First-principles data

Compound, Space group, Method, Remark, Heat of formation [eV/atom]
Ag2CdSiS3Te, Cm, r²SCAN+SOC, -, -0.47
VSi5C6, P3m1, MS-B86bl, -, -0.15
Ta2NbC3, Immm, HSE06, doubtful: it includes the strain energy of another functional's geometry, -0.73
Hf6CNO, P312, MACE-MPA-0 (machine-learned potential), -, -1.27
AlBiO4, P3121, PBEsol, -, -1.51
In4AlSb5, R3m, TM, -, -0.01
Ta4GeP3, C2, PBEsol, -, -0.78
TaV3P2, I4mm, MS-B86bl, -, -0.74
SnZrCl6, R-3, HSE06, -, -1.61
WVIr2, P4/mmm, PBEsol, -, -0.39
ordered CaZnGe0.5Sn0.5, P-6m2, r²SCAN, -, -0.57
Ag2ZnGeTe4, I-42m, PBEsol+D3(BJ), doubtful: it includes the strain energy of another functional's geometry, 0.01
Pb6SSe3Te2, Pmm2, PBEsol, -, -0.46
BaAu, P63/mmc, LDA, -, -0.59
WNb2Al, P4/mmm, r²SCAN+SOC, -, -0.14
YTiNbIr2, I-4m2, HSE06, doubtful: it includes the strain energy of another functional's geometry, -0.85
SrIn2O4, P21/m, PBEsol, -, -1.99
Pb2SnSSe2, Imm2, SevenNet-l3i5 (machine-learned potential), -, -0.51
Cd2Si2As3N, C2, MS-B86bl, doubtful: it includes the strain energy of another functional's geometry, -0.10
Cr3Si-type Nb3Rh, -, LAK, doubtful: it includes the strain energy of another functional's geometry, -0.26
BaCuIn, P-6m2, PET-MAD-S 1.6 (machine-learned potential), -, -0.25
InSbTe2Se, P21/m, rSCAN, doubtful: it includes the strain energy of another functional's geometry, -0.20
SrCa2P2, P-3m1, LDA, doubtful: it includes the strain energy of another functional's geometry, -1.19
ordered In0.5Ga0.5Se, Cm, HSE06, -, -0.57